Simulation summary

rocksalt lithium chloride, +2.4% biaxial strain in the (110) plane, other dimensions held
functional: PET-OMAD-S (machine-learned potential)
strain energy per atom: 4.498 meV/atom
average in-plane stress (σ_xx + σ_yy)/2 (tensile > 0): 1.772 GPa

Ti3ZrO8 (Cmmm), -2.4% biaxial strain in the (010) plane, other dimensions held
functional: rigid-ion Morse (force field)
strain energy per atom: 26.78 meV/atom
average in-plane stress (σ_xx + σ_yy)/2 (tensile > 0): -17.25 GPa

MoWCd2O8 (P2), +1.2% uniaxial strain along [001]
functional: PBE+rVV10L
strain energy per atom: 0.844 meV/atom
axial stress under uniaxial loading (tensile positive): 1.766 GPa

GeSi2N4 (Pm), -1% uniaxial strain along [010]
functional: GFN1-xTB (tight binding)
strain energy per atom: 1.114 meV/atom
axial stress under uniaxial loading (tensile positive): -3.051 GPa